First-principles data

Ta-doped Σ5 (210)[001] symmetric tilt grain boundary of bcc Mo (A = 0.89 nm² per solute) was studied in DFT (r2SCAN) (remark: not checked against measurements), where its ΔE$_{seg}$,FS from substitutional bulk Mo, minimum-energy site on either fracture surface, negative if bound equals -0.02 eV.